Computed values

Within PBEsol on HSE06 geometries, Hf on Al's site next to Si on Al's site in wurtzite AlN [P63mc] (charge -1, spin 1/2, about Cs symmetry, nucleus: Al with 4 N at 1.88 to 1.90 Å, 5.29 Å from the atom with the most spin, mean of 2 alike) (remark: the isotropic part lacks core polarization) is found to have an isotropic component of the aluminum-27 hyperfine interaction of 12.8 MHz and a b(²⁷Al) = (A∥ − A_iso)/2 of 0.69 MHz.

Hf on Al's site next to a vacancy of Al in α-Al2O3 [R-3c] (charge -3, spin 1/2, about C1 symmetry, nucleus: Al with 6 O at 1.85 to 2.01 Å, 3.62 Å from the atom with the most spin) was studied in DD-PBE0 on HSE06 geometries (remark: the isotropic part lacks core polarization), where its isotropic component of the aluminum-27 hyperfine interaction equals 28.7 MHz and its b(²⁷Al) = (A∥ − A_iso)/2 equals 1.49 MHz.